Simulation summary

## methylated amorphous SiO2 with 2.8 Si-CH3/nm² and 1.4 OH/nm² (model of SiOCH), (1-ethyl-1,4-cyclohexadiene)(ethylbenzene)ruthenium adsorbed on a full inhibitor layer of (dimethylamino)trimethylsilane (bound by SiMe3(NMe2) + H* → SiC3H9* + C2H7N; 0.7 per nm²), 1.45 nm² cell, gas at 10 Pa
transition-state theory on optB88-vdW//r2SCAN+rVV10 results
remark: not checked against measurements; crowded by its periodic images; one patch of a glass that a learned potential made; the slab may have a lower form; with estimated vibrations
log10 of the equilibrium fractional coverage by the intact molecule, ignoring reactions (250 °C): -5.4